Simulation summary

carbon on the oxygen site near the interface of a-HfO2 on a-In2O3, a-In2O3 side of interface 1, d = 6.4 Å | r2SCAN (remark: one site in one model; a metastable level in HSE06; the glass itself may hold the carrier; includes a wider rearrangement of the stack; an unsure charge correction; the same calculation in HSE06 missed its lab check) | thermodynamic charge-state transition energy (+5/+4) measured from the valence band top of amorphous In2O3: 0.66 eV